Simulation summary

Q: What does r2SCAN meta-GGA give for the CdO5Zn4(150) surface [Pna21, #33]?
A: The E_surf is 1.05 J m⁻².